RPBE gives Cl substituting for Al at the Σ5 (310)[001] symmetric tilt grain boundary in RuAl with the CsCl structure (solute coverage of one atom per 0.84 nm²) (remark: not checked against measurements) a lowest segregation energy, referenced to a substitutional site in bulk RuAl (negative values favour segregation) of -1.86 eV.